Calculated properties

## cubic SnRb$_8$GeS$_8$ (F$\bar{4}$3m, cubic)
HSE06@PBE results
theoretical E$_g$ (direct): 3.161 eV

## calomel (HgCl), at the lattice parameters of HgBr
HSE06@PBE results
theoretical band gap E$_g$: 3.70 eV
measured: unstrained HgCl (I4/mmm): band gap = 3.5 eV

## tetragonal Ti$_2$AgInO$_6$ (I$\bar{4}$2m, tetragonal)
revTPSS results
remark: doubtful: it includes the strain energy of another functional's geometry
ΔE$_f$: -2.09 eV/atom

## monoclinic ZrSiO$_4$ (P2$_1$/c, monoclinic)
DFT (PBEsol) results
theoretical band gap E$_g$: 2.57 eV
measured: ZrSiO4 (body-centred tetragonal, I41/amd): band gap = 6.5 eV (approximate)